DFT results

Compound  Space group  Theory  Magnetic moment [μB/atom]
orthorhombic CaPtSi2  Cmcm, orthorhombic  r²SCAN  0.00